bare Ru(0001), reaction AlMe3 → AlMe2* + Me* (AlMe3 = trimethylaluminium) at a full inhibitor layer of aniline (bound by aniline → C6H6N* + ½ H2; 1.9 per nm²), less one molecule per cell,, 1.57 nm² cell, gas at 10 Pa by transition-state theory on optB88-vdW//r²SCAN+rVV10 (remark: not checked against measurements; other bonds change too; with estimated vibrations) -> log10 of the net rate per site in s⁻¹, ignoring competing reactions (150 °C) 4.5, log10 of the net rate per site in s⁻¹, ignoring competing reactions (250 °C) 4.4, log10 of the net rate per site in s⁻¹, ignoring competing reactions (350 °C) 4.1
a-HfO2 with a surface OH coverage of 6.7 per nm², reaction [C3H7O]* + HfCp(NMe2)3 → NMe2* + [C3H7O]Hf(C5H5)(NMe2)2 (HfCp(NMe2)3 = (cyclopentadienyl)tris(dimethylamido)hafnium) at a full inhibitor layer of isopropanol (bound by iPrOH + OH* → C3H7O* + H2O; 5.0 per nm²), surface cell area 1.19 nm², p = 10 Pa by transition-state theory on optB88-vdW//r²SCAN+rVV10 (remark: not checked against measurements; from a constrained structure, not a true saddle; one patch of a glass that a learned potential made; the final products' energy is unknown; with estimated vibrations) -> log10 of the net rate per site in s⁻¹, ignoring competing reactions (150 °C) -54.9, log10 of the net rate per site in s⁻¹, ignoring competing reactions (250 °C) -45.8, log10 of the net rate per site in s⁻¹, ignoring competing reactions (350 °C) -39.6
a-SiO2 with a surface OH coverage of 4.1 per nm², reaction O-[C3H9Si]* + SiH(NMe2)3 → O-SiH(NMe2)2* + [C3H9Si]NMe2 (SiH(NMe2)3 = tris(dimethylamino)silane) at a full inhibitor layer of (dimethylamino)trimethylsilane (bound by SiMe3(NMe2) + H* → SiC3H9* + C2H7N; 2.8 per nm²), surface cell area 1.45 nm², p = 10 Pa by transition-state theory on rev-vdW-DF2//r²SCAN+rVV10 (remark: not checked against measurements; one patch of a glass that a learned potential made; the slab has a lower form; with estimated vibrations) -> log10 of the net rate per site in s⁻¹, ignoring competing reactions (150 °C) -31.7, log10 of the net rate per site in s⁻¹, ignoring competing reactions (250 °C) -26.3, log10 of the net rate per site in s⁻¹, ignoring competing reactions (350 °C) -22.6
amorphous Si3N4 with 4.3 NH2 and 4.3 NH per nm², reaction PhCOOH → C7H5O2* + H* (PhCOOH = benzoic acid), 1.16 nm² cell, gas at 10 Pa by transition-state theory on ωB97M-V//r²SCAN+rVV10 (remark: r2SCAN+rVV10 missed its lab check on sticking probabilities; its edge-sharing tetrahedra may be unusually reactive; no saddle was found; one patch of a glass that a learned potential made; the product can fall back, so it assumes a further step that takes 1 s; the slab has a lower form) -> log10 of the net rate per site in s⁻¹, ignoring competing reactions (150 °C) 1.2, log10 of the net rate per site in s⁻¹, ignoring competing reactions (250 °C) -1.8, log10 of the net rate per site in s⁻¹, ignoring competing reactions (350 °C) -3.8, log10 of the net rate per site in s⁻¹, ignoring competing reactions (450 °C) -5.2
a-Al2O3 with a surface OH coverage of 7.2 per nm², reaction OH* + BuPO3H2 → O2P(OH)Bu* + H2O (BuPO3H2 = butylphosphonic acid), surface cell area 1.11 nm², p = 10 Pa by transition-state theory on ωB97M-V//r²SCAN+rVV10 (remark: r2SCAN+rVV10 missed its lab check on sticking probabilities; no saddle was found; one patch of a glass that a learned potential made; other bonds change too; the path is probably at a poor site; the slab has a lower form; with estimated vibrations) -> log10 of the net rate per site in s⁻¹, ignoring competing reactions (150 °C) -6.7, log10 of the net rate per site in s⁻¹, ignoring competing reactions (250 °C) -2.2, log10 of the net rate per site in s⁻¹, ignoring competing reactions (350 °C) 0.9, log10 of the net rate per site in s⁻¹, ignoring competing reactions (450 °C) 2.6
bare W(110), reaction Hf(MeCp)2Me(OMe) → C14H19HfO* + H* (by C-H scission; Hf(MeCp)2Me(OMe) = methoxo(methyl)bis(methylcyclopentadienyl)hafnium) at a full inhibitor layer of acetylacetone (enol) (bound by Hacac → C5H7O2* + ½ H2; 2.7 per nm²), 1.48 nm² cell, gas at 10 Pa by transition-state theory on rev-vdW-DF2//r²SCAN+rVV10 (remark: not checked against measurements; an unconfirmed saddle; assumes that the H is carried off; with estimated vibrations) -> log10 of the net rate per site in s⁻¹, ignoring competing reactions (150 °C) -16.0, log10 of the net rate per site in s⁻¹, ignoring competing reactions (250 °C) -13.8, log10 of the net rate per site in s⁻¹, ignoring competing reactions (350 °C) -12.2
bare Mo(110), reaction ZnEt2 → C4H9Zn* + H* (by C-H scission; ZnEt2 = diethylzinc) at a full inhibitor layer of aniline (bound by aniline → C6H6N* + ½ H2; 2.6 per nm²), 1.54 nm² cell, gas at 10 Pa by transition-state theory on r²SCAN+rVV10 (remark: not checked against measurements; assumes that the H is carried off; the inhibitors move aside, over an unknown barrier; with estimated vibrations) -> log10 of the net rate per site in s⁻¹, ignoring competing reactions (150 °C) -13.3, log10 of the net rate per site in s⁻¹, ignoring competing reactions (250 °C) -10.7, log10 of the net rate per site in s⁻¹, ignoring competing reactions (350 °C) -8.9
bare Cu(111) surface, reaction HfCp(NMe2)3 → Hf(C5H5)(NMe2)2* + NMe2* (HfCp(NMe2)3 = (cyclopentadienyl)tris(dimethylamido)hafnium) at a full inhibitor layer of diethyl sulfide (bound by Et2S → C4H9S* + ½ H2; 2.7 per nm²), surface cell area 1.48 nm², p = 10 Pa by transition-state theory on r²SCAN+rVV10 (remark: not checked against measurements; the inhibitors move aside, over an unknown barrier; the product can fall back, so it assumes a further step that takes 1 s; with estimated vibrations) -> log10 of the net rate per site in s⁻¹, ignoring competing reactions (150 °C) -34.7, log10 of the net rate per site in s⁻¹, ignoring competing reactions (250 °C) -31.3, log10 of the net rate per site in s⁻¹, ignoring competing reactions (350 °C) -29.1
O-terminated TiN(111) with 1 ML O on the sites of the next N layer and H on 1/3 of the O atoms, reaction Mo(cht)(CO)3 → Mo(cht)(CO)2* + CO (Mo(cht)(CO)3 = tricarbonyl(cycloheptatriene)molybdenum), surface cell area 0.93 nm², p = 10 Pa by transition-state theory on rev-vdW-DF2//r²SCAN+rVV10 (remark: this method missed its lab check on sticking probabilities; a higher saddle may lie on the way) -> log10 of the net rate per site in s⁻¹, ignoring competing reactions (150 °C) -12.6, log10 of the net rate per site in s⁻¹, ignoring competing reactions (250 °C) -10.6, log10 of the net rate per site in s⁻¹, ignoring competing reactions (350 °C) -9.1, log10 of the net rate per site in s⁻¹, ignoring competing reactions (450 °C) -8.1